| Formula | Case | Method | Remark | net Mo deposition per ALD cycle at 100 °C [atoms/nm²] | net Mo deposition per ALD cycle at 300 °C [atoms/nm²] |
|---|---|---|---|---|---|
| thermal ALD of Mo on Mo(110) from MoO2I2, then CH3OH | doses: 10 Pa for 2 s then 100 Pa for 10 s, with 5 s purges | a mean-field microkinetic model on rev-vdW-DF2 (worse than guessing on published processes) | this model missed its lab check; saturation is unsure, as dense layers rebuild the surface; no growth of Mo; that may be false, as this functional puts deposition too far uphill | 0.00 | 0.00 |